{"compound": "ordered Cd0.25Zn0.5Hg0.25Se0.75Te0.25", "space_group": "Cc", "method": "HSE06", "energy relative to the Cm order with 67% unlike pairs [meV/atom]": 7.007}
{"compound": "MgCu2SiS2TeSe", "space_group": "Cc", "method": "r²SCAN-L", "remark": "doubtful: it includes the strain energy of another functional's geometry", "energy relative to the Cm order with 67% unlike pairs [meV/atom]": 125.5}
{"compound": "TaNb2Se6H3", "space_group": "Cc", "method": "HSE06+D3", "energy relative to the Cm order with 67% unlike pairs [meV/atom]": -0.010}
{"compound": "ordered Cd0.4Zn0.6Se0.2S0.2Te0.6", "space_group": "Cm", "system": "Cm configuration, 56% heteroatomic pairs", "method": "r²SCAN", "energy relative to the Cm order with 67% unlike pairs [meV/atom]": 0.388}
{"compound": "Cu2CdSnS3Se", "space_group": "P1", "method": "B3LYP", "remark": "doubtful: it includes the strain energy of another functional's geometry", "energy relative to the Cm order with 67% unlike pairs [meV/atom]": 6.696}
{"compound": "Cu2ZnSiSSe3", "space_group": "Cc", "method": "B3LYP", "remark": "doubtful: it includes the strain energy of another functional's geometry", "energy relative to the Cm order with 67% unlike pairs [meV/atom]": 1.175}
{"compound": "Cu2HgSiSeTe3", "space_group": "Cm", "system": "Cm order with 50% unlike pairs", "method": "HSE06", "remark": "doubtful: it includes the strain energy of another functional's geometry", "energy relative to the Cm order with 67% unlike pairs [meV/atom]": 97.09}
{"compound": "CuAg2NbS3Te", "space_group": "Cc", "method": "HSE06", "energy relative to the Cm order with 67% unlike pairs [meV/atom]": 10.83}
{"compound": "Cd3AlGa2Bi3Te3", "space_group": "Cc", "method": "MS0", "remark": "doubtful: it includes the strain energy of another functional's geometry", "energy relative to the Cm order with 67% unlike pairs [meV/atom]": -0.874}
{"compound": "CdIn2SnAs3P", "space_group": "Cc", "method": "PBEsol+D3(BJ)", "remark": "doubtful: it includes the strain energy of another functional's geometry", "energy relative to the Cm order with 67% unlike pairs [meV/atom]": 12.47}
{"compound": "Ag2CdSnSTe3", "space_group": "P1", "method": "r²SCAN", "energy relative to the Cm order with 67% unlike pairs [meV/atom]": -5.411}
{"compound": "FeNb2S6", "space_group": "Cc", "method": "LDA", "remark": "doubtful: it includes the strain energy of another functional's geometry", "energy relative to the Cm order with 67% unlike pairs [meV/atom]": 52.22}
{"compound": "MgCu2SiSSe3", "space_group": "P1", "system": "P1 configuration, 67% heteroatomic pairs", "method": "SevenNet-l3i5 (machine-learned potential)", "energy relative to the Cm order with 67% unlike pairs [meV/atom]": 9.435}
{"compound": "CuHg2GaSe3S", "space_group": "P1", "method": "M06-SX", "remark": "doubtful: it includes the strain energy of another functional's geometry", "energy relative to the Cm order with 67% unlike pairs [meV/atom]": -14.29}
{"compound": "Mg2AgGaTe3Se", "space_group": "Cm", "system": "Cm configuration, 50% heteroatomic pairs", "method": "AM05", "remark": "doubtful: it includes the strain energy of another functional's geometry", "energy relative to the Cm order with 67% unlike pairs [meV/atom]": 14.95}
{"compound": "intermetallic Fe3Co6Ni2Pd4", "space_group": "Cm", "system": "Cm configuration, 33% heteroatomic pairs", "method": "PET-OMat-S (machine-learned potential)", "energy relative to the Cm order with 67% unlike pairs [meV/atom]": 8.650}